DFT results

Within r²SCAN, Co$_{19}$Si$_8$B$_4$ (space group C2, No. 5) is found to have a shear modulus G of 106 GPa and an elastic modulus (E) of 277 GPa.